## Cd4SSe2Te (R3m, No. 160), +2% biaxial strain parallel to (10-10)
MACE-MPA-0 (machine-learned potential) results
V/N: 31.4 Å³/atom

## TiCa2GeO6 (Fm-3m, No. 225)
LDA results
elastic constant C44: 114.7 GPa
ν (Hill average): 0.259
longitudinal wave speed c_L in a polycrystal: 9.039 km/s
aggregate shear-wave velocity V_S: 5.153 km/s
θ_D from elastic constants: 773.9 K

## yttrium indate (Pnma, No. 62)
HSE06 results
calculated lowest direct band-gap energy E_dir: 4.296 eV

## MgCd2WN4 (I-42m)
PBEsol results
static k value: 12.2

## Nb3Al5As (C2)
PBEsol results
compression modulus: 139 GPa

## InGeGaTe3 (Fmm2, No. 42)
PBEsol results
V/N: 26.6 Å³/atom

## Sn4Ca4SrBa3 (Pm, No. 6)
PBEsol results
remark: doubtful: the gap is so narrow that the bands may be inverted
m_e*: 0.17 m0

## chalcopyrite copper thiogallate (I-42d, No. 122)
HSE06 results
calculated lowest direct band-gap energy E_dir: 2.146 eV
measured: band gap 2.5 eV (chalcopyrite)

## PbAsO2I (Cmcm, No. 63)
MACE-MPA-0+D3(BJ) (machine-learned potential) results
V/N: 20.6 Å³/atom

## IrAsTe (Pmn2_1, No. 31), -2% biaxial strain parallel to (100)
optB86b-vdW results
V/N: 20.4 Å³/atom

## CuIr2Ti (I4/mmm, No. 139)
PET-OMat-S (machine-learned potential) results
elastic constant C44: 120.4 GPa
ν (Hill average): 0.346
longitudinal wave speed c_L in a polycrystal: 4.703 km/s
aggregate shear-wave velocity V_S: 2.279 km/s
θ_D from elastic constants: 315.6 K

## PtMgZnSb (F-43m, No. 216)
HSE06 results
lowest zone-center optical phonon frequency (negative if imaginary): 42.84 cm^-1

## 1T-TaSe2 (P-3m1), -2% uniaxial strain along [1-100]
rev-vdW-DF2 results
remark: without LO-TO splitting
ω_max(Γ): 263 cm^-1

## HfAl2MgO6 (R3, No. 146)
mBEEF results
m_e*: 1.08 m0

## CoAlGe (P4/nmm)
PET-OMat-S (machine-learned potential) results
compression modulus: 120 GPa

## Mo2Ge3 (I4/mmm, No. 139)
HSE06 results
remark: without LO-TO splitting
ω_max(Γ): 249 cm^-1